[HSE06] monoclinic ordered Ga₀.₂Al₀.₈N (space group #8), neutral nitrogen-on-aluminum antisite (N_Al) (site 1 of 4), calculated in a cell of 50 atoms: average outward displacement of the defect's nearest neighbors = -0.002 angstrom, max. displacement of host atoms = 0.284 angstrom
[BLYP] La4LuScO9 (space group Cm), F substituting for O (site 7 of 9), 1 in 18: total spin moment per cell = 1 μ_B, highest spin magnetic moment among all atomic sites = 0.302 μ_B
[r2SCAN+D3(BJ)] tetragonal strontium magnesium platinum silicide (SrMg₂PtSi) (space group #107), (100) facet, 4.4 Å thick: surface energy = 1.16 J m⁻²
[HSE06+D3(BJ)] monoclinic Bi₄Sb₂SeTe₈ (space group #8), 2D form, N = 2 layers: calculated band gap = 0.93 eV
[HSE06] tetragonal Sr-Au-Ag compound SrAu₂Ag₂ (space group #139), lithium incorporated on the silver sublattice (Li_Ag), 1/10 substitution: density of states within about 0.4 eV of the Fermi energy = 0.291 states/eV per atom
[rVV10] monoclinic vanadium oxytrifluoride (VOF₃) (space group #14), 2D form, 1 monolayer: electron affinity χ = 6.56 eV
[rVV10] orthorhombic MoWSSe₃ (space group #25), neutral sulfur-on-selenium antisite (S_Se) (site 2 of 3), 48-atom cell, chemical potentials of the pure elements: energy of formation = -0.58 eV
[HSEsol] tetragonal cesium potassium iodide (CsK₂I₃) (space group #139): bulk modulus = 11 GPa
[MS-PBEl] L10 IrV(101) surface, 4.4 Å thick: electron work function = 4.57 eV
[PET-MAD-S 1.6 (machine-learned potential)] orthorhombic Sn₂Ga₃IrScY₂ (space group #38): mean atomic volume = 21.1 A^3/atom
[LDA] monoclinic Sn₄S₃Se₃Te₂ (space group #6), neutral vacant tin site (Va_Sn) (next to 2 S and 4 Se), calculated in a cell of 24 atoms: density of states within about 0.4 eV of the Fermi energy = 0.256 states/eV per atom
[LDA] orthorhombic silicon monosulfide (SiS) (space group #36): density of states within about 0.4 eV of the Fermi energy = 0.056 states/eV per atom
[PBEsol] InCrS3, Cl substituting for S (next to 1 Cr and 2 In) in a sheet, 1 in 12: total spin moment per cell = 13 μ_B, highest spin magnetic moment among all atomic sites = 3.195 μ_B
[r²SCAN] tetragonal Zr-Pd-Ag compound ZrPdAg(110) surface (space group #107), 9.8 Å thick: density of states within about 0.2 eV of the Fermi energy = 0.575 states/eV per atom
[TPSS] orthorhombic Mg₂CaAsP (space group #65) (remark: doubtful): hole eff. mass (directional harmonic avg.) = 0.420 m_0
[PBEsol] tetragonal yttrium silver selenide (YAgSe₂) (space group #113): calculated band gap = 0.93 eV
[r²SCAN] tetragonal Zr-Co-Cu compound Zr₂Co₂Cu (space group #127): lattice parameter along the a axis = 6.810 angstrom, length of lattice vector c = 3.307 angstrom, crystal density = 7.878 g/cc, average nearest-neighbour interatomic distance = 2.545 angstrom, minimum interatomic distance = 2.516 angstrom
[OFR2] orthorhombic AlBNP (space group #26), gallium incorporated on the boron sublattice (Ga_B), 1/8 substitution (remark: doubtful: it includes the strain energy of another functional's geometry): substitution energy = 0.27 eV
[v2-sregTM] tetragonal WTaGe₂Si₂ (space group #123), neutral silicon-on-germanium antisite (Si_Ge), calculated in a cell of 24 atoms: density of states within about 0.4 eV of the Fermi energy = 0.241 states/eV per atom
[HSE03] trigonal ytterbium zinc arsenide (YbZn₂As₂) (space group #164), neutral vacant arsenic site (Va_As), calculated in a cell of 30 atoms (remark: doubtful): density of states within about 0.4 eV of the Fermi energy = 0.271 states/eV per atom
[optB88-vdW] tetragonal Cr-Au-In compound CrAu₆In (space group #123), cobalt incorporated on the chromium sublattice (Co_Cr), 1/4 substitution (remark: not the ground state): density of states within about 0.4 eV of the Fermi energy = 0.483 states/eV per atom, spin polarisation near the Fermi level = -16.77 %, total spin moment per cell = 14.1 μ_B, highest spin magnetic moment among all atomic sites = 3.774 μ_B
[r2SCAN+rVV10] Mg7Au (space group Fm-3m), Ca substituting for Mg (next to 12 Mg), 1 in 56 (remark: doubtful): density of states within about 0.4 eV of the Fermi energy = 0.447 states/eV per atom
[r²SCAN] tetragonal Zr-Pt-Cu compound Zr₄PtCu (space group #123), gold incorporated on the platinum sublattice (Au_Pt), 1/4 substitution: lattice parameter along the a axis = 3.294 angstrom, length of lattice vector c = 10.97 angstrom, average bond length at the dopant site (8 nearest neighbors) = 2.920 angstrom, lattice volume change on a per-atom basis = 0.583 %
[r²SCAN] TiPd2 (space group I4/mmm), In substituting for Pd, 1 in 18: density of states within about 0.4 eV of the Fermi energy = 0.529 states/eV per atom